Computed values

Task: estimate the r²SCAN+rVV10 result for Na6MnSe4 in P6_3mc, hexagonal (remark: without LO-TO splitting).
Answer: highest-frequency Γ mode without LO–TO splitting 240 cm⁻¹

Task: estimate the r²SCAN+rVV10 result for MnThTe3 in Cmcm (remark: without LO-TO splitting).
Answer: highest-frequency Γ mode without LO–TO splitting 215 cm⁻¹

Q: What does r2SCAN meta-GGA give for Sr2Al2GeO7 in P2_1, monoclinic (remark: without LO-TO splitting)?
A: The highest-frequency Γ mode without LO–TO splitting is 896 cm⁻¹.

Task: estimate the r²SCAN+rVV10 result for KH7C3O3 in C2/m (remark: without LO-TO splitting).
Answer: highest-frequency Γ mode without LO–TO splitting 2948 cm⁻¹